Calculations on Ba3SnTi2O9 in P4/mmm with RPBE yield a mean electron effective mass of 0.65 m_e.